Computed values

crystal, system, functional, enthalpy of reaction at 298 K [eV]
the reaction MoOF4(g) + 3/16 chd(g) → Mo(s) + 1/8 CF4(g) + CF2O(g) + 3/2 HF(g), "chd: 1,3-cyclohexadiene", CCSD(T) with measured sublimation enthalpies, 1.42